Computed values

zinc-blende GaAs in F-43m, interstitial W, charge +3, spin 3/2, about Td symmetry, nucleus: As with 4 Ga at 2.44 to 2.45 Å, 8.52 Å from the atom with the most spin, mean of 12 alike
functional: HSE
⁷⁵As NQCC: 9.15 MHz
asymmetry parameter of the electric-field-gradient (EFG) tensor: 0.22
∫(ρ↑ − ρ↓) dV over the atom's Voronoi cell: 0.002 electrons